Relaxed structures from a DFT study of Ag on Mo's site in free-standing monolayer 2H-MoSe2

They can include metastable forms and reference structures, such as a clean host or a free molecule. Learned potentials proposed many of the starting structures, and made any amorphous part.

A slab (AgMo35Se72, net moment 1 μB), relaxed in HSE06:
108
Lattice="19.6876 0 0 -9.8438 17.05 0 0 0 19" pbc="T T F"
Se 6.563 1.892 7.847
Se -0.031 2.148 7.755
Se 4.921 4.738 7.847
Se -1.668 4.822 7.836
Se 1.649 4.832 7.826
Se -6.505 13.195 7.837
Se -8.009 15.95 7.755
Se -4.841 16.063 7.827
Se 3.253 1.878 7.853
Se 9.844 1.894 7.861
Se 13.117 1.894 7.868
Se 16.395 1.884 7.883
Se 8.202 4.735 7.859
Se 11.479 4.735 7.866
Se 14.753 4.74 7.867
Se -3.29 7.6 7.858
Se -0.002 7.619 7.852
Se 3.287 7.604 7.854
Se 6.563 7.577 7.862
Se 9.84 7.573 7.867
Se 13.119 7.574 7.867
Se -4.909 10.401 7.859
Se -1.633 10.425 7.859
Se 1.644 10.432 7.86
Se 4.918 10.42 7.864
Se 8.199 10.41 7.87
Se 11.481 10.405 7.869
Se -3.25 13.24 7.854
Se 6.546 13.246 7.881
Se 0.012 13.259 7.86
Se 3.28 13.26 7.87
Se 9.825 13.254 7.889
Se -1.616 16.095 7.854
Se 1.64 16.099 7.863
Se 4.901 16.095 7.879
Se 8.163 16.075 7.899
Ag 0.33 0.21 9.393
Mo 9.846 -0.001 9.513
Mo 13.102 -0.001 9.522
Mo 4.912 2.836 9.486
Mo 8.196 2.838 9.506
Mo 11.476 2.842 9.517
Mo 14.752 2.847 9.52
Mo -1.692 2.958 9.497
Mo 1.6 2.956 9.466
Mo -3.298 5.719 9.512
Mo -0.003 5.733 9.499
Mo 3.288 5.709 9.499
Mo 6.556 5.678 9.506
Mo 9.838 5.679 9.515
Mo 13.117 5.684 9.518
Mo -1.644 8.541 9.512
Mo 1.643 8.542 9.51
Mo 4.923 8.528 9.513
Mo 8.2 8.516 9.518
Mo 11.482 8.516 9.519
Mo 14.764 8.524 9.517
Mo -6.541 11.334 9.515
Mo 6.549 11.345 9.523
Mo 9.841 11.348 9.524
Mo -3.27 11.357 9.513
Mo 0.004 11.37 9.515
Mo 3.278 11.366 9.519
Mo -8.13 14.098 9.501
Mo -4.884 14.182 9.501
Mo -1.626 14.202 9.51
Mo 1.638 14.207 9.519
Mo 4.906 14.198 9.532
Mo -6.49 16.959 9.468
Mo -3.258 17.043 9.499
Mo 6.514 17.032 9.546
Mo 8.161 14.17 9.554
Se 3.234 1.869 11.089
Se 6.545 1.893 11.147
Se 4.913 4.721 11.147
Se -8.078 16.003 11.148
Se 9.834 1.895 11.162
Se 13.114 1.898 11.171
Se 16.409 1.906 11.159
Se -0.024 2.074 11.167
Se 8.193 4.73 11.159
Se 11.476 4.735 11.167
Se 14.758 4.745 11.167
Se -1.653 4.81 11.17
Se 1.644 4.795 11.153
Se -3.285 7.597 11.17
Se 0.001 7.607 11.162
Se 3.283 7.589 11.161
Se 6.558 7.567 11.163
Se 9.839 7.569 11.168
Se 13.121 7.574 11.169
Se -4.907 10.406 11.171
Se -1.634 10.424 11.168
Se 1.64 10.425 11.169
Se 4.913 10.41 11.173
Se 8.199 10.405 11.174
Se 11.489 10.405 11.17
Se -6.506 13.212 11.175
Se -3.258 13.249 11.162
Se 6.531 13.225 11.189
Se 0.004 13.259 11.169
Se 3.268 13.254 11.176
Se 9.853 13.252 11.166
Se 8.09 16.033 11.245
Se -4.872 16.079 11.153
Se -1.631 16.1 11.16
Se 1.63 16.101 11.173
Se 4.881 16.095 11.186

A slab (AgMo35Se72, net moment 3 μB), relaxed in HSE06:
108
Lattice="19.6876 0 0 -9.8438 17.05 0 0 0 19" pbc="T T F"
Se 9.84 1.897 7.849
Se 13.112 1.898 7.849
Se -0.013 2.026 7.836
Se 11.478 4.739 7.85
Se 14.755 4.745 7.849
Se -1.651 4.798 7.83
Se 1.642 4.789 7.833
Se -3.286 7.591 7.846
Se 0 7.6 7.847
Se 3.283 7.589 7.847
Se 6.562 7.578 7.849
Se 9.84 7.578 7.85
Se 13.12 7.579 7.849
Se -4.911 10.408 7.846
Se -1.635 10.419 7.846
Se 1.638 10.421 7.846
Se 4.912 10.412 7.847
Se -6.508 13.221 7.834
Se -3.255 13.245 7.845
Se 3.261 13.25 7.847
Se 6.518 13.233 7.833
Se 0.002 13.255 7.845
Se -8.042 16.009 7.804
Se 8.083 16.048 7.836
Se -4.86 16.075 7.834
Se -1.626 16.098 7.846
Se 1.626 16.099 7.846
Se 4.863 16.08 7.829
Se 3.274 1.885 7.87
Se 6.566 1.896 7.85
Se 16.398 1.899 7.866
Se 4.922 4.739 7.85
Se 8.2 4.738 7.85
Se 8.2 10.417 7.85
Se 11.485 10.415 7.85
Se 9.848 13.271 7.87
Mo 9.843 0.001 9.5
Mo 4.927 2.845 9.5
Mo 8.203 2.843 9.5
Mo 11.476 2.844 9.5
Mo 1.656 2.935 9.5
Mo 14.747 2.852 9.5
Mo -1.68 2.95 9.5
Mo -3.292 5.707 9.5
Mo -0.004 5.715 9.5
Mo 3.284 5.704 9.5
Mo 6.561 5.686 9.5
Mo 9.839 5.685 9.5
Mo 13.118 5.689 9.5
Mo -1.643 8.535 9.5
Mo 1.642 8.535 9.5
Mo 4.92 8.525 9.5
Mo 8.2 8.524 9.5
Mo 11.482 8.524 9.5
Mo 14.764 8.524 9.5
Mo -6.544 11.346 9.5
Mo -3.27 11.357 9.5
Mo 0.001 11.365 9.5
Mo 3.273 11.36 9.5
Mo 6.546 11.353 9.5
Mo 9.843 11.36 9.5
Mo -8.12 14.139 9.5
Mo 8.13 14.148 9.5
Mo -4.884 14.186 9.5
Mo -1.627 14.203 9.5
Mo 1.631 14.205 9.5
Mo 4.892 14.195 9.5
Ag -9.773 17.009 9.5
Mo -6.461 17.012 9.5
Mo -3.254 17.043 9.5
Mo 3.255 17.046 9.5
Mo 6.448 17.029 9.5
Se 3.274 1.885 11.13
Se 16.398 1.899 11.134
Se 8.2 10.417 11.15
Se 9.848 13.271 11.13
Se 6.566 1.896 11.15
Se 9.84 1.897 11.152
Se 13.112 1.898 11.151
Se -0.013 2.026 11.164
Se 4.922 4.739 11.15
Se 8.201 4.738 11.15
Se 11.478 4.739 11.15
Se 14.755 4.745 11.151
Se -1.651 4.798 11.171
Se 1.642 4.789 11.168
Se -3.286 7.591 11.154
Se -0.001 7.6 11.153
Se 3.283 7.589 11.154
Se 6.562 7.578 11.151
Se 9.84 7.578 11.15
Se 13.12 7.579 11.152
Se -4.911 10.408 11.154
Se -1.635 10.42 11.155
Se 1.638 10.421 11.155
Se 4.912 10.412 11.154
Se 11.485 10.415 11.15
Se -6.508 13.221 11.166
Se -3.255 13.245 11.155
Se 3.261 13.25 11.153
Se 6.518 13.233 11.168
Se 0.002 13.255 11.155
Se -8.042 16.009 11.196
Se 8.083 16.048 11.164
Se -4.86 16.075 11.166
Se -1.626 16.098 11.154
Se 1.626 16.099 11.154
Se 4.863 16.08 11.171

A slab (AgMo35Se72, charge -1, net moment 4 μB), relaxed in r2SCAN+rVV10:
108
Lattice="19.822 0 0 -9.911 17.1663 0 0 0 19" pbc="T T F"
Se 6.614 1.907 7.844
Se -0.018 2.075 7.789
Se -1.662 4.837 7.829
Se 1.658 4.825 7.83
Se 4.959 4.772 7.842
Se 8.264 4.77 7.847
Se -3.306 7.646 7.846
Se 3.306 7.645 7.841
Se 6.611 7.633 7.846
Se 9.914 7.632 7.85
Se 0.001 7.658 7.842
Se -4.941 10.48 7.845
Se -1.646 10.494 7.845
Se 1.648 10.496 7.845
Se 4.943 10.484 7.845
Se -6.553 13.309 7.831
Se -3.278 13.337 7.845
Se 0.003 13.347 7.847
Se 6.562 13.317 7.845
Se -8.118 16.112 7.788
Se 8.134 16.142 7.818
Se -4.9 16.188 7.832
Se -1.635 16.206 7.845
Se 1.64 16.205 7.849
Se 4.901 16.191 7.845
Se 3.294 1.9 7.861
Se 9.917 1.907 7.85
Se 13.218 1.905 7.854
Se 16.538 1.887 7.875
Se 11.567 4.768 7.852
Se 14.868 4.767 7.852
Se 13.215 7.629 7.851
Se 8.26 10.495 7.85
Se 11.564 10.492 7.851
Se 3.283 13.34 7.85
Se 9.904 13.379 7.873
Ag 0.267 0.149 9.499
Mo 4.961 2.864 9.497
Mo 8.264 2.861 9.502
Mo 11.565 2.861 9.509
Mo 14.867 2.861 9.51
Mo -1.666 2.974 9.503
Mo 1.66 2.952 9.496
Mo 3.312 5.747 9.498
Mo 6.61 5.725 9.5
Mo 9.914 5.724 9.505
Mo 13.218 5.724 9.508
Mo -3.31 5.751 9.506
Mo -0.001 5.763 9.501
Mo -4.953 8.585 9.507
Mo -1.651 8.597 9.506
Mo 1.654 8.596 9.503
Mo 4.954 8.584 9.503
Mo 8.261 8.585 9.505
Mo 11.566 8.584 9.507
Mo -6.584 11.424 9.506
Mo -3.291 11.436 9.507
Mo 0 11.444 9.508
Mo 3.293 11.437 9.509
Mo 6.585 11.42 9.508
Mo 9.912 11.446 9.507
Mo -8.171 14.237 9.504
Mo -4.919 14.284 9.504
Mo -1.639 14.3 9.507
Mo 1.641 14.298 9.511
Mo 4.921 14.285 9.512
Mo 8.179 14.265 9.51
Mo -6.52 17.126 9.498
Mo 6.531 17.115 9.51
Mo -3.277 17.159 9.502
Mo 0 17.164 9.508
Mo 3.272 17.158 9.513
Se 3.293 1.901 11.132
Se 16.542 1.889 11.141
Se 9.907 13.379 11.141
Se 6.609 1.909 11.156
Se 9.912 1.909 11.163
Se 13.217 1.907 11.168
Se -0.013 2.074 11.209
Se -1.658 4.836 11.179
Se 1.661 4.822 11.166
Se 4.957 4.77 11.154
Se 8.26 4.77 11.158
Se 11.564 4.77 11.163
Se 14.87 4.769 11.165
Se -3.304 7.646 11.167
Se 3.306 7.64 11.162
Se 6.609 7.63 11.158
Se 9.912 7.631 11.161
Se 13.215 7.63 11.164
Se 0.003 7.655 11.164
Se -4.942 10.481 11.168
Se -1.646 10.492 11.169
Se 1.648 10.491 11.168
Se 4.943 10.479 11.169
Se 8.26 10.492 11.163
Se 11.564 10.493 11.162
Se -6.553 13.312 11.178
Se -3.28 13.339 11.167
Se 0 13.345 11.171
Se 3.282 13.338 11.172
Se 6.564 13.315 11.176
Se -8.118 16.116 11.212
Se 8.14 16.143 11.198
Se -4.903 16.192 11.17
Se -1.64 16.208 11.166
Se 1.637 16.206 11.173
Se 4.903 16.192 11.179

A slab (AgMo35Se72, charge -1, net moment 2 μB), relaxed in r2SCAN+rVV10:
108
Lattice="19.822 0 0 -9.911 17.1663 0 0 0 19" pbc="T T F"
Se 6.614 1.907 7.842
Se 9.918 1.907 7.848
Se -0.018 2.078 7.801
Se -1.662 4.84 7.828
Se 1.659 4.832 7.828
Se 4.959 4.772 7.841
Se 8.265 4.769 7.845
Se -3.306 7.645 7.844
Se 3.307 7.647 7.84
Se 6.611 7.633 7.845
Se 9.914 7.631 7.848
Se 13.215 7.628 7.849
Se 0.001 7.66 7.842
Se -4.941 10.478 7.842
Se -1.645 10.493 7.842
Se 1.649 10.495 7.844
Se 4.943 10.484 7.844
Se 8.259 10.495 7.849
Se 11.563 10.492 7.849
Se -6.549 13.305 7.826
Se -3.275 13.335 7.841
Se 0.004 13.345 7.845
Se 3.283 13.339 7.85
Se 6.559 13.316 7.843
Se -8.113 16.108 7.792
Se 8.135 16.143 7.825
Se -4.893 16.185 7.826
Se -1.632 16.205 7.842
Se 1.641 16.204 7.848
Se 4.899 16.188 7.844
Se 3.29 1.898 7.864
Se 13.22 1.903 7.854
Se 16.542 1.885 7.88
Se 11.568 4.767 7.851
Se 14.869 4.765 7.853
Se 9.904 13.381 7.873
Ag 0.291 0.164 9.501
Mo 4.961 2.863 9.496
Mo 8.264 2.86 9.5
Mo 11.566 2.86 9.508
Mo 14.867 2.859 9.511
Mo -1.667 2.983 9.507
Mo 1.66 2.966 9.498
Mo 3.313 5.75 9.498
Mo 6.61 5.725 9.499
Mo 9.914 5.723 9.503
Mo 13.218 5.723 9.507
Mo -3.31 5.752 9.507
Mo 0 5.766 9.502
Mo -4.953 8.584 9.505
Mo -1.652 8.597 9.504
Mo 1.654 8.597 9.503
Mo 4.955 8.584 9.503
Mo 8.261 8.585 9.503
Mo 11.566 8.583 9.505
Mo -6.583 11.422 9.503
Mo -3.29 11.435 9.504
Mo 0.001 11.443 9.506
Mo 3.293 11.436 9.508
Mo 6.585 11.42 9.508
Mo 9.911 11.445 9.505
Mo -8.164 14.231 9.501
Mo -4.916 14.282 9.5
Mo -1.637 14.298 9.504
Mo 1.64 14.297 9.51
Mo 4.92 14.284 9.513
Mo 8.172 14.262 9.51
Mo -6.509 17.117 9.498
Mo 6.524 17.108 9.513
Mo -3.274 17.158 9.499
Mo 0.002 17.163 9.506
Mo 3.272 17.157 9.513
Se 3.292 1.899 11.129
Se 16.545 1.888 11.142
Se 9.91 13.381 11.138
Se 6.61 1.908 11.154
Se 9.912 1.909 11.161
Se 13.217 1.906 11.168
Se -0.012 2.081 11.208
Se -1.658 4.843 11.182
Se 1.662 4.83 11.17
Se 4.959 4.769 11.153
Se 8.261 4.769 11.156
Se 11.564 4.769 11.162
Se 14.869 4.768 11.164
Se -3.305 7.647 11.166
Se 3.308 7.642 11.162
Se 6.61 7.629 11.158
Se 9.912 7.63 11.159
Se 13.215 7.63 11.163
Se 0.003 7.658 11.164
Se -4.941 10.48 11.166
Se -1.646 10.493 11.167
Se 1.648 10.492 11.168
Se 4.943 10.479 11.169
Se 8.261 10.492 11.162
Se 11.564 10.492 11.16
Se -6.548 13.308 11.177
Se -3.277 13.337 11.163
Se 0 13.345 11.169
Se 3.281 13.336 11.172
Se 6.562 13.313 11.179
Se -8.111 16.113 11.204
Se 8.143 16.144 11.195
Se -4.894 16.188 11.17
Se -1.638 16.207 11.164
Se 1.636 16.205 11.172
Se 4.899 16.188 11.183

A slab (AgMo35Se72, charge -1), relaxed in r2SCAN+rVV10:
108
Lattice="19.822 0 0 -9.911 17.1663 0 0 0 19" pbc="T T F"
Se 7.969 16.043 7.681
Se -8.116 16.178 7.723
Se 3.338 1.938 7.772
Se 6.635 1.915 7.785
Se 9.927 1.91 7.796
Se 13.233 1.908 7.806
Se 0.035 1.969 7.825
Se 14.881 4.747 7.811
Se -1.652 4.787 7.807
Se 1.672 4.798 7.793
Se 4.975 4.788 7.786
Se 8.276 4.777 7.79
Se 11.577 4.769 7.799
Se -3.304 7.628 7.799
Se -0.003 7.632 7.796
Se 3.301 7.638 7.784
Se 6.616 7.639 7.791
Se 9.919 7.637 7.794
Se 13.218 7.627 7.8
Se -4.951 10.484 7.792
Se -1.658 10.483 7.791
Se 1.633 10.48 7.791
Se 4.928 10.47 7.788
Se 8.263 10.502 7.791
Se 11.556 10.507 7.793
Se -6.576 13.331 7.777
Se -3.294 13.343 7.786
Se -0.015 13.339 7.791
Se 3.255 13.325 7.789
Se 6.527 13.286 7.809
Se 9.891 13.419 7.821
Se -4.902 16.216 7.774
Se -1.641 16.207 7.783
Se 1.625 16.201 7.793
Se 4.873 16.185 7.822
Se 16.575 1.856 7.864
Mo 3.382 0.039 9.413
Mo 6.643 0 9.444
Mo 4.987 2.878 9.438
Mo 8.278 2.87 9.447
Mo 6.625 5.734 9.445
Mo 3.322 5.752 9.447
Mo 4.948 8.578 9.448
Mo 8.267 8.594 9.449
Mo -6.598 11.436 9.448
Mo -3.302 11.441 9.45
Mo 9.907 11.471 9.447
Mo -8.179 14.345 9.424
Mo -4.935 14.3 9.437
Mo -1.653 14.302 9.448
Mo 14.886 2.844 9.475
Mo -1.577 2.909 9.48
Mo 1.727 2.909 9.454
Mo 11.576 2.862 9.457
Mo -3.306 5.734 9.464
Mo 0.006 5.74 9.459
Mo 9.923 5.729 9.451
Mo 13.225 5.719 9.459
Mo -4.954 8.584 9.455
Mo -1.653 8.585 9.455
Mo 1.649 8.582 9.451
Mo 11.565 8.593 9.451
Mo -0.014 11.435 9.452
Mo 3.276 11.427 9.453
Mo 6.576 11.395 9.453
Mo 1.624 14.289 9.455
Mo 4.875 14.259 9.464
Mo 8.139 14.29 9.46
Mo 6.532 17.068 9.502
Mo -0.008 17.162 9.452
Mo 3.244 17.163 9.463
Ag 9.565 16.987 9.574
Se 3.347 1.92 11.096
Se 6.629 1.915 11.1
Se 9.917 1.91 11.107
Se 13.218 1.907 11.123
Se 16.566 1.873 11.111
Se -1.648 4.808 11.129
Se 1.684 4.801 11.113
Se 4.976 4.781 11.1
Se 8.271 4.776 11.104
Se 11.569 4.772 11.111
Se 14.875 4.76 11.121
Se -3.305 7.638 11.117
Se 0.001 7.637 11.114
Se 3.304 7.635 11.113
Se 6.615 7.636 11.103
Se 9.917 7.638 11.106
Se 13.215 7.634 11.11
Se -4.953 10.491 11.11
Se -1.66 10.488 11.113
Se 1.632 10.479 11.112
Se 4.928 10.464 11.114
Se 8.268 10.499 11.109
Se 11.556 10.51 11.104
Se -6.585 13.346 11.099
Se -0.022 13.339 11.112
Se 3.247 13.316 11.127
Se 6.529 13.275 11.112
Se -3.303 13.35 11.105
Se 9.91 13.419 11.069
Se -8.186 16.223 11.075
Se -4.926 16.221 11.092
Se -1.65 16.208 11.113
Se 1.611 16.198 11.12
Se 4.833 16.172 11.125
Se 0.053 2.044 11.178
Se 7.91 16.014 11.319

A slab (AgMo35Se72, charge -1, net moment 6 μB), relaxed in r2SCAN+rVV10:
108
Lattice="19.822 0 0 -9.911 17.1663 0 0 0 19" pbc="T T F"
Se 6.609 1.907 7.845
Se 9.914 1.91 7.843
Se 13.219 1.907 7.845
Se 0.002 2.056 7.833
Se 4.956 4.769 7.845
Se 8.261 4.769 7.845
Se 11.566 4.769 7.845
Se 14.871 4.77 7.845
Se -1.653 4.855 7.811
Se 1.658 4.852 7.814
Se -3.304 7.648 7.84
Se 3.31 7.648 7.84
Se 6.611 7.63 7.843
Se 9.914 7.631 7.845
Se 13.216 7.63 7.843
Se 0.003 7.668 7.839
Se -4.939 10.48 7.84
Se -1.643 10.495 7.836
Se 1.648 10.495 7.837
Se 4.945 10.48 7.84
Se 8.261 10.493 7.845
Se 11.567 10.493 7.845
Se -6.533 13.307 7.811
Se -3.269 13.334 7.839
Se 0.003 13.346 7.837
Se 3.274 13.334 7.839
Se 6.539 13.307 7.812
Se -8.129 16.139 7.833
Se 8.136 16.141 7.834
Se -4.88 16.175 7.813
Se -1.633 16.208 7.84
Se 1.638 16.208 7.84
Se 4.883 16.175 7.811
Se 3.28 1.893 7.88
Se 16.548 1.893 7.881
Se 9.914 13.383 7.88
Ag 0.004 0.003 9.499
Mo 9.913 0.001 9.5
Mo 4.963 2.865 9.5
Mo 8.263 2.86 9.5
Mo 11.565 2.86 9.5
Mo 14.864 2.865 9.5
Mo -1.652 3.018 9.5
Mo 1.658 3.011 9.5
Mo 6.609 5.725 9.5
Mo 9.914 5.723 9.5
Mo 13.219 5.725 9.5
Mo -3.303 5.752 9.5
Mo 0.002 5.777 9.5
Mo 3.309 5.752 9.5
Mo -4.952 8.585 9.5
Mo -1.651 8.603 9.5
Mo 1.656 8.603 9.5
Mo 4.958 8.584 9.5
Mo 8.26 8.584 9.5
Mo 11.568 8.584 9.5
Mo -6.58 11.429 9.5
Mo -3.286 11.435 9.5
Mo 0.003 11.445 9.5
Mo 3.291 11.434 9.5
Mo 6.586 11.429 9.5
Mo 9.914 11.439 9.5
Mo -8.124 14.226 9.5
Mo 8.131 14.228 9.5
Mo -4.907 14.279 9.5
Mo -1.632 14.299 9.5
Mo 1.638 14.299 9.5
Mo 4.911 14.279 9.5
Mo -6.474 17.095 9.5
Mo 6.476 17.092 9.5
Mo -3.275 17.155 9.5
Mo 3.28 17.155 9.5
Se 3.28 1.893 11.121
Se 16.548 1.893 11.119
Se 9.914 13.383 11.119
Se 6.609 1.907 11.155
Se 9.914 1.91 11.157
Se 13.219 1.907 11.155
Se 0.002 2.055 11.167
Se 4.956 4.769 11.155
Se 8.261 4.769 11.155
Se 11.566 4.769 11.155
Se 14.871 4.769 11.155
Se -1.653 4.855 11.189
Se 1.658 4.852 11.187
Se -3.304 7.648 11.16
Se 3.31 7.648 11.16
Se 6.611 7.63 11.157
Se 9.914 7.631 11.155
Se 13.216 7.63 11.157
Se 0.003 7.668 11.161
Se -4.939 10.48 11.16
Se -1.643 10.495 11.163
Se 1.648 10.495 11.163
Se 4.945 10.48 11.16
Se 8.261 10.493 11.155
Se 11.567 10.493 11.155
Se -6.533 13.307 11.189
Se -3.269 13.334 11.161
Se 0.003 13.346 11.163
Se 3.274 13.334 11.161
Se 6.539 13.308 11.188
Se -8.13 16.139 11.167
Se 8.136 16.141 11.166
Se -4.88 16.175 11.187
Se -1.633 16.208 11.16
Se 1.638 16.208 11.159
Se 4.883 16.175 11.188

A slab (AgMo35Se72, charge -1, net moment 4 μB), relaxed in HSE06:
108
Lattice="19.6876 0 0 -9.8438 17.05 0 0 0 19" pbc="T T F"
Se -0.011 2.076 7.792
Se -1.65 4.806 7.833
Se 1.649 4.797 7.839
Se -3.285 7.594 7.847
Se 0 7.606 7.847
Se 3.283 7.593 7.847
Se -4.909 10.408 7.847
Se -1.637 10.422 7.846
Se 1.635 10.422 7.846
Se 4.907 10.409 7.846
Se -6.507 13.218 7.833
Se -3.257 13.247 7.847
Se 3.257 13.247 7.846
Se 6.514 13.222 7.842
Se -0.001 13.255 7.846
Se -8.052 16.002 7.792
Se 8.065 16.023 7.815
Se -4.866 16.078 7.838
Se -1.627 16.096 7.847
Se 1.624 16.095 7.846
Se 4.863 16.079 7.842
Se 3.272 1.89 7.874
Se 6.567 1.895 7.852
Se 9.846 1.895 7.852
Se 13.125 1.892 7.852
Se 16.426 1.874 7.877
Se 4.925 4.74 7.852
Se 8.205 4.737 7.852
Se 11.485 4.736 7.852
Se 14.766 4.736 7.852
Se 6.564 7.579 7.852
Se 9.844 7.578 7.852
Se 13.124 7.577 7.851
Se 8.202 10.42 7.852
Se 11.485 10.419 7.852
Se 9.836 13.286 7.876
Ag 0.254 0.149 9.497
Mo 4.929 2.846 9.501
Mo 8.207 2.842 9.501
Mo 11.485 2.841 9.501
Mo 14.764 2.842 9.501
Mo 1.651 2.942 9.501
Mo -1.654 2.957 9.501
Mo -3.289 5.714 9.501
Mo -0.001 5.728 9.501
Mo 3.29 5.712 9.501
Mo 6.565 5.686 9.501
Mo 9.845 5.684 9.501
Mo 13.126 5.684 9.501
Mo -4.921 8.526 9.501
Mo -1.642 8.539 9.501
Mo 1.641 8.538 9.501
Mo 4.919 8.525 9.501
Mo 8.204 8.525 9.501
Mo 11.485 8.524 9.501
Mo -6.54 11.344 9.501
Mo 6.537 11.339 9.501
Mo -3.27 11.358 9.501
Mo -0.002 11.366 9.501
Mo 3.268 11.358 9.501
Mo 9.843 11.365 9.501
Mo -8.112 14.138 9.501
Mo -4.885 14.186 9.501
Mo -1.629 14.202 9.501
Mo 1.627 14.2 9.5
Mo 4.883 14.185 9.501
Mo 8.118 14.159 9.502
Mo -6.471 17.009 9.5
Mo -3.253 17.042 9.501
Mo -0.001 17.047 9.501
Mo 3.246 17.041 9.501
Mo 6.478 16.998 9.501
Se 3.272 1.889 11.127
Se 6.567 1.895 11.15
Se 9.846 1.895 11.15
Se 16.426 1.875 11.125
Se 4.925 4.74 11.15
Se 8.205 4.737 11.15
Se 11.485 4.736 11.149
Se 14.766 4.736 11.15
Se 6.564 7.579 11.15
Se 9.844 7.578 11.15
Se 11.485 10.419 11.15
Se 9.837 13.286 11.127
Se 13.125 1.893 11.15
Se -0.01 2.074 11.208
Se -1.65 4.806 11.169
Se 1.648 4.797 11.163
Se -3.285 7.595 11.155
Se 0 7.606 11.155
Se 3.283 7.593 11.155
Se 13.124 7.577 11.15
Se -4.909 10.408 11.155
Se -1.637 10.422 11.156
Se 1.635 10.422 11.155
Se 4.907 10.409 11.156
Se 8.202 10.42 11.15
Se -6.508 13.219 11.168
Se -3.257 13.247 11.155
Se 3.257 13.247 11.155
Se 6.513 13.221 11.16
Se -0.001 13.255 11.155
Se -8.056 16.005 11.206
Se 8.065 16.022 11.188
Se -4.866 16.079 11.163
Se -1.627 16.096 11.155
Se 1.624 16.095 11.156
Se 4.863 16.079 11.16

A slab (AgMo35Se72, charge -1, net moment 6 μB), relaxed in HSE06:
108
Lattice="19.6876 0 0 -9.8438 17.05 0 0 0 19" pbc="T T F"
Se 9.846 1.894 7.85
Se -0.001 2.048 7.84
Se -1.642 4.842 7.802
Se 1.645 4.814 7.83
Se -3.285 7.601 7.848
Se 0.003 7.62 7.846
Se 3.286 7.595 7.848
Se 13.127 7.576 7.85
Se -4.91 10.411 7.846
Se -1.637 10.426 7.844
Se 1.633 10.424 7.843
Se 4.909 10.407 7.847
Se -6.499 13.219 7.824
Se -3.254 13.246 7.845
Se 3.245 13.237 7.845
Se 6.497 13.218 7.829
Se -0.004 13.254 7.843
Se -8.067 16.024 7.828
Se 8.07 16.027 7.84
Se -4.855 16.069 7.825
Se -1.628 16.096 7.846
Se 1.618 16.094 7.848
Se 4.829 16.051 7.801
Se 3.263 1.888 7.882
Se 6.567 1.893 7.852
Se 13.13 1.888 7.853
Se 16.445 1.873 7.902
Se 4.924 4.738 7.853
Se 8.207 4.735 7.852
Se 11.49 4.733 7.854
Se 14.773 4.735 7.853
Se 6.566 7.575 7.85
Se 9.847 7.575 7.852
Se 8.203 10.417 7.853
Se 11.488 10.416 7.852
Se 9.84 13.28 7.882
Mo 4.932 2.844 9.501
Mo 8.208 2.84 9.5
Mo 11.486 2.835 9.5
Mo 14.76 2.845 9.5
Mo -1.636 3.043 9.5
Mo 1.65 2.972 9.501
Mo -3.279 5.719 9.5
Mo -0.001 5.745 9.5
Mo 3.287 5.713 9.501
Mo 6.566 5.684 9.501
Mo 9.847 5.681 9.5
Mo 13.132 5.685 9.5
Mo -4.922 8.53 9.5
Mo -1.641 8.548 9.5
Mo 1.644 8.546 9.5
Mo 4.924 8.524 9.5
Mo 8.204 8.521 9.5
Mo 11.488 8.522 9.5
Mo -6.54 11.349 9.5
Mo 6.54 11.347 9.5
Mo -3.27 11.359 9.5
Mo -0.003 11.368 9.5
Mo 3.265 11.353 9.5
Mo 9.846 11.357 9.5
Mo -8.091 14.131 9.5
Mo 8.094 14.135 9.5
Mo -4.881 14.184 9.5
Mo -1.629 14.202 9.5
Mo 1.62 14.197 9.5
Mo 4.868 14.178 9.5
Mo 6.391 16.946 9.5
Ag -9.829 17.04 9.501
Mo -6.441 16.992 9.501
Mo -3.255 17.039 9.5
Mo -0.005 17.048 9.5
Mo 3.251 17.03 9.5
Se 3.263 1.888 11.119
Se 6.567 1.893 11.149
Se 13.13 1.888 11.147
Se 16.444 1.872 11.098
Se 4.924 4.738 11.148
Se 8.207 4.735 11.149
Se 11.49 4.732 11.147
Se 14.773 4.734 11.147
Se 9.847 7.575 11.149
Se 8.203 10.417 11.148
Se 11.488 10.416 11.149
Se 9.84 13.28 11.118
Se 9.846 1.894 11.151
Se -0.001 2.048 11.161
Se -1.642 4.842 11.199
Se 1.645 4.814 11.172
Se -3.285 7.601 11.152
Se 0.003 7.621 11.155
Se 3.286 7.595 11.153
Se 6.566 7.576 11.151
Se 13.127 7.576 11.151
Se -4.91 10.411 11.154
Se -1.637 10.426 11.157
Se 1.633 10.424 11.157
Se 4.909 10.407 11.153
Se -6.499 13.219 11.176
Se -3.254 13.245 11.155
Se 3.245 13.237 11.155
Se 6.497 13.218 11.171
Se -0.004 13.254 11.157
Se -8.066 16.023 11.173
Se 8.07 16.027 11.161
Se -4.854 16.069 11.176
Se -1.628 16.096 11.154
Se 1.618 16.094 11.152
Se 4.829 16.051 11.198
